Calculated properties

| crystal | system | theory | remark | initial-state contribution to the Ge 2p core-level shift relative to the same atom without the defect [eV] | screening part of the defect-induced Ge 2p core-level shift (same atom, with vs. without the defect) [eV] |
|---|---|---|---|---|---|
| HfO2/SiO2 on Si0.75Ge0.25(001) pseudomorphically strained to Si | Ge atom (bonded to 3 Si at 2.40 to 2.48 Å; 2.0 Å from the defect's centre; 7.4 Å into the Si0.75Ge0.25 from the Si0.75Ge0.25/SiO2 interface at the channel's lower face) at a Si vacancy (charge -1; spin moment 1 μB; 7.3 Å into the Si0.75Ge0.25 from the Si0.75Ge0.25/SiO2 interface at the channel's upper face) in a stack | PBEsol ΔSCF on HSE06 geometries | atoms' shifts narrowly missed their lab check; one small model of the interface; the alloy is an ordered stand-in | -0.62 | -0.20 |